First-principles data

Formula; Space group; System; Functional; Result
CrPSe4; C2/m; -; LDA; volume 21.9 Å³ per atom
ZnAl3C3; R3m; (11-20) surface, 8.4 Å film; r2SCAN; density of states within about 0.2 eV of the Fermi level 0.375 states/eV per atom